1. tetragonal TiGeO3 (I4/m, No. 87): r²SCAN+U+rVV10 electron effective mass in the ab plane 2.2 m_0, effective electron mass in the c direction 0.51 m_0
2. monoclinic CoTaO4 (P2/c, No. 13): r²SCAN+U electron effective mass at 22° from [101] 1.3 m_0, electron m* (∥ b) 1.8 m_0, electron effective mass at 17° from [10−1] 4.7 m_0